When a rocksalt MgO/BeO (001) superlattice (3/1 periodicity in cation planes, mechanically free, P21 space group, pseudocubic axes chosen so that a ≤ b) is calculated with PBEsol on r²SCAN+rVV10 geometries (remark: not checked against measurements; functionals give different space groups), the mean Born effective charge of Mg along a is 1.98 e, the mean Born effective charge of Mg along b is 1.98 e, the mean Born effective charge of Mg along c is 1.94 e, the mean Born effective charge of Be along a is 1.65 e, the mean Born effective charge of Be along b is 1.89 e and the mean Born effective charge of Be along c is 2.14 e.